Simulation summary

Q: What does DFT-r2SCAN give for a (1 1 0)-oriented surface of Ti3P-type Ta₃Si?
A: The surface energy is 2.43 J/m².